First-principles data

gaseous SbH2(NH2), name: amidodihydridoantimony / binary-encounter-Bethe (BEB) theory on G0W0 levels//ωB97X-D3(BJ) (remark: not checked against measurements) / electron-impact ionization rate coefficient (Maxwellian electrons, kT = 2 eV) 3.7e-16 m³/s / electron-impact ionization rate coefficient (Maxwellian electrons, kT = 3 eV) 2.7e-15 m³/s / electron-impact ionization rate coefficient (Maxwellian electrons, kT = 5 eV) 1.5e-14 m³/s / electron-impact ionization rate coefficient (Maxwellian electrons, kT = 10 eV) 7.1e-14 m³/s
α-cristobalite SiO2(101) at a hydroxyl coverage of 4.9 nm⁻² (one OH per silanol Si), reaction O-GaMe2* + Me2NNH2 → O-GaMe(NHNMe2)* + CH4 (co-reactant's ligand exchange; following O-H* + GaMe3 → O-GaMe2* + CH4; the grafted Ga is bonded to one O and one OH of the surface), slab area 1.63 nm² per cell / RPBE//r2SCAN+rVV10 (remark: r2SCAN+rVV10 missed its lab check on barriers) / activation barrier (from the adsorbed state) 1.33 eV / transition-state energy (relative to the separated reactants) 0.78 eV / reverse barrier (from the adsorbed products) 1.02 eV
otherwise chlorine-covered germanium (001)-(2×1) surface, reaction C2H2(g) → C2H2* (addition to dangling bonds; one C atom bonds to each site) at the two atoms of one dimer (bare Ge and bare Ge), periodic surface cell, 2.56 nm² / transition-state theory on HSE06-D3(BJ)//r2SCAN+rVV10 with a ωB97M-V cluster correction (remark: r2SCAN+rVV10 missed its lab check on barriers) / log10 of the rate of crossing the barrier in s⁻¹ (from the gas at 1 Torr, per free site, 400 °C) 4.7 / log10 of the rate of crossing the barrier in s⁻¹ (from the gas at 1 Torr, per free site, 500 °C) 4.4 / log10 of the rate constant of crossing the barrier in s⁻¹ (from the adsorbed state, 300 °C) 7.5 / log10 of the rate constant of crossing the barrier in s⁻¹ (from the adsorbed state, 400 °C) 8.2 / log10 of the rate constant of crossing the barrier in s⁻¹ (from the adsorbed state, 500 °C) 8.7
an isolated pair of neutral Hf and Hg atoms, lowest electronic state found, positive if the Hg end is positive / scalar-relativistic r2SCAN / dipole moment (1 Å apart) -1.79 D / dipole moment (1.1 Å apart) -1.50 D / dipole moment (1.2 Å apart) -1.84 D / dipole moment (1.3 Å apart) -2.50 D / dipole moment (1.4 Å apart) -3.08 D / dipole moment (1.5 Å apart) -3.49 D
ordered Hf0.5Zr0.5O2 (Pc), complex of lanthanum on the zirconium site and hydrogen at an interstitial site (La_{Zr}–H_{i}), polar orthorhombic phase, Hf and Zr in alternate (001) planes, charge +1, spin 1/2, about C1 symmetry, nucleus: O with 1 Zr at 2.13 Å, 2 Hf at 2.15 to 2.24 Å and 1 La at 2.46 Å, 4.68 Å from the atom with the most spin / HSE06 (remark: a lower, rearranged state exists) / principal ¹⁷O hyperfine value (smallest in size) -0.78 MHz / principal ¹⁷O hyperfine value (middle in size) -0.79 MHz / principal ¹⁷O hyperfine value (largest in size) -8.88 MHz / core-polarization part of the isotropic ¹⁷O hyperfine coupling 2.24 MHz
2H-aluminum nitride, complex of lithium on the aluminum site and scandium on the aluminum site (Li_{Al}–Sc_{Al}), charge 0, spin 1, about Cs symmetry, nucleus: Al with 4 N at 1.87 to 1.91 Å, 1.91 Å from the atom with the most spin, mean of 2 alike / HSE06 / quadrupole coupling eQVzz/h of ²⁷Al 5.88 MHz / field-gradient asymmetry η 0.15 / net spin on the atom (in its Voronoi cell) 0.002 electrons / net s spin on the atom (in its PAW sphere) -0.003 electrons / net p spin on the atom (in its PAW sphere) -0.003 electrons / net d spin on the atom (in its PAW sphere) 0.005 electrons
nickel monoaluminide (Pm-3m), rhenium diffusion by exchange with a vacancy, substitutional on the Al site, paired with an Al vacancy, chemical potentials limited by the elemental phases or spontaneous vacancy formation, competing compounds neglected / RPBE on r2SCAN geometries (remark: the same calculation in r2SCAN missed its lab check; an upper bound; diffusion in real samples may be far faster) / activation energy of diffusion with equilibrium vacancies (Ni-rich) 2.42 eV / activation energy of diffusion with equilibrium vacancies (Al-rich) 3.46 eV
fully OH-capped 4H-SiC(0001) surface, one OH per topmost Si, ordered monolayer of the aminosilane C15H35NSi (O-H* + R-SiMe2(NMe2) → O-SiMe2R* + HNMe2, R = undecyl) / rev-vdW-DF2 (remark: not checked against measurements; on the hexagonally stacked one of this polytype's two terraces; a small difference, which magnifies errors) / reaction energy per added molecule (on going from 2.04 to 2.44 per nm², negative if favourable) 0.1 eV
α-Al2O3 (R-3c), Mg on Al's site next to interstitial H, net spin 1 μB at charge +1 and 0 μB at charge 0, in a metastable form at charge +1 / HSE06 (remark: one charge is never the lowest (negative U)) / transition level above valence band (+1/0) 0.31 eV / transition level below conduction band (+1/0) 7.81 eV
monoclinic hafnia, complex of sulfur on the oxygen site and scandium on the hafnium site (S_{O}–Sc_{Hf}), charge 0, spin 1/2, on the O site with 3 Hf at a mean 2.08 Å, about C1 symmetry, nucleus: O with 4 Hf at 2.15 to 2.26 Å, 2.84 Å from the atom with the most spin / HSE06 (remark: this charge is never the stable one) / isotropic ¹⁷O hyperfine coupling a -16.5 MHz / axial ¹⁷O hyperfine coupling b (A∥ = a + 2b) -6.90 MHz / quadrupole coupling eQVzz/h of ¹⁷O -0.58 MHz / field-gradient asymmetry η 0.34 / net spin on the atom (in its Voronoi cell) 0.046 electrons / net s spin on the atom (in its PAW sphere) 0.002 electrons
the reaction Ti(CH3)Cl3* → Ti(CH2)Cl3* + H* on Al-terminated Al3Ti(110) precovered with 10.0 Cl per nm², 1.4 nm² cell / r2SCAN+rVV10//rev-vdW-DF2 (remark: the same calculation in rev-vdW-DF2 missed its lab check on clean surfaces' barriers; the surface itself rearranges; an adsorbed state may be short-lived; the layer has a lower arrangement that the search missed; the layer rearranges into a higher form than its reference, and a lower one may exist; may include a further rebuilding of the surface; a lower path may have been missed) / activation barrier from the adsorbed reactant 2.35 eV
amorphous Ga2O3, O atom (bonded to 3 Ga at 1.84 to 1.89 Å) (the 4th highest in coupling of 4 such), defect-free, quenched sample 5 / r2SCAN (remark: such values missed their lab check; a learned potential made the glass) / quadrupole coupling C_Q of ¹⁷O 3.42 MHz / field-gradient asymmetry η 0.79
Ir (Fm-3m), solute Co on the (111) surface, unreconstructed, with the B step (close-packed, with a triangular microfacet), on the vicinal (332) surface with terraces 12.5 Å wide, one Co per 8.1 Å of step, with Co in place of a step-edge Ir atom / RPBE on rescaled PBEsol geometries / magnetic moment of Co 1.8 μB
CH3CH2I* → CH3CHI* + H* on Ru(0001) precovered with 0.6 cymene nm⁻², 1.59 nm² cell, cymene: p-cymene / RPBE//rev-vdW-DF2 (remark: only an estimate, as no saddle converged; the clean surface's cell may differ in width; the clean surface's value is doubtful; further bonds break past the saddle; the top lies below the separated reactants or products) / energy of the transition state less that on the clean surface, both relative to the gas 0.44 eV
GeSe in the amorphous state, reaction Ge-Ge + CH3OH → Ge-OCH3 + H-Ge of one molecule with one Ge-Ge bond, d(Ge–Ge) = 2.52 Å, bond selected for a low-lying TS and product, attacked Ge bonded to 3 Se + 1 Ge, leaving Ge bonded to 2 Se + 2 Ge, angles 96°, 102°, 140° to the bond / r2SCAN on r2SCAN+rVV10 geometries (remark: not checked against measurements; a learned potential made the glass) / energy of the molecule beside the bond before it reacts (relative to the free gas and the empty glass) 0.37 eV
gaseous Ge(tBu)Cl3, name: (tert-butyl)trichlorogermane / binary-encounter-Bethe (BEB) theory on G0W0 levels//ωB97X-D3(BJ) (remark: not checked against measurements) / electron-impact ionization rate coefficient (Maxwellian electrons, kT = 2 eV) 3.9e-16 m³/s / electron-impact ionization rate coefficient (Maxwellian electrons, kT = 3 eV) 3.9e-15 m³/s / electron-impact ionization rate coefficient (Maxwellian electrons, kT = 5 eV) 3e-14 m³/s / electron-impact ionization rate coefficient (Maxwellian electrons, kT = 10 eV) 1.7e-13 m³/s